* interstitial H in a non-crystalline In-Ga-Zn mixed oxide (In:Ga:Zn = 1:3:2 by moles of metal), 32 sampled sites that can trap electrons, Fermi level at the conduction band minimum: DD-PBE0 (remark: a learned potential made the glass) fraction of sites with thermodynamically stable charge state -1 66 %, fraction of sites with thermodynamically stable charge state +1 34 %